Calculated properties

With r2SCAN, we obtain for a (001)-oriented orthorhombic Ti₂Ni₃ surface (space group Cmcm) (film 4.3 angstroms in thickness) a mean distance to the nearest neighbour of 2.332 Å, a distance between the film's outermost nuclei of 2.185 Å and a shortest distance between two atoms of 2.307 Å.

With r2SCAN, we obtain for a (001)-oriented monoclinic Pt₂Cu₅ surface (space group C2/c) (film 6.8 angstroms in thickness) a mean distance to the nearest neighbour of 2.504 Å, a distance between the film's outermost nuclei of 6.002 Å and a shortest distance between two atoms of 2.485 Å.

Calculations on a (010)-oriented monoclinic Ir₂Sn₃ surface (space group C2/c) (film 6.0 angstroms in thickness) with r2SCAN yield a mean distance to the nearest neighbour of 2.553 Å, a distance between the film's outermost nuclei of 4.609 Å and a shortest distance between two atoms of 2.543 Å.

Calculations on the (001) surface of CdHgTe2 (space group Pnma) (12.1 Å film) with PBEsol yield a mean distance to the nearest neighbour of 2.745 Å, a distance between the film's outermost nuclei of 10.22 Å and a shortest distance between two atoms of 2.715 Å.

With r2SCAN, we obtain for a (001)-oriented orthorhombic Sc₆Rh₅Ge surface (space group Immm) (film 20.5 angstroms in thickness) a mean distance to the nearest neighbour of 2.740 Å, a distance between the film's outermost nuclei of 18.61 Å and a shortest distance between two atoms of 2.614 Å.

Calculations on the (100) surface of BaScSi (space group P4/nmm) (9.5 Å film) with r2SCAN yield a mean distance to the nearest neighbour of 2.946 Å, a distance between the film's outermost nuclei of 7.916 Å and a shortest distance between two atoms of 2.681 Å.

With r2SCAN, we obtain for the (10-11) surface of Ti2Ta (space group P6/mmm) (11.3 Å film) a mean distance to the nearest neighbour of 2.706 Å.

Calculations on a (110)-oriented triclinic Lu₄Hf₃O₁₂ surface (space group P1̄) (film 7.8 angstroms in thickness) with HSE06 yield a mean distance to the nearest neighbour of 2.053 Å, a distance between the film's outermost nuclei of 8.364 Å and a shortest distance between two atoms of 1.909 Å.